Calculated properties

1. gas-phase ligand-exchange reaction SiCl₄ + Zn(C₂H₅)₂ → SiCl₃CH₂CH₃ + Zn(C₂H₅)Cl: ωB97M-V//ωB97X-D3(BJ) (remark: not checked against measurements) enthalpy change of the reaction at 298 K -103.1 kJ/mol, ΔG of reaction at 100 °C and 1 bar -106.8 kJ/mol, ΔG of reaction at 200 °C and 1 bar -107.8 kJ/mol, ΔG of reaction at 300 °C and 1 bar -108.8 kJ/mol, ΔG of reaction at 400 °C and 1 bar -109.8 kJ/mol